## Sr4Zr3PbO12 (P-1)
mBEEF results
remark: doubtful: it includes the strain energy of another functional's geometry
energy relative to the composition-weighted average of SrZrO3 and SrPbO3 in their Pnma forms: 1.833 meV atom⁻¹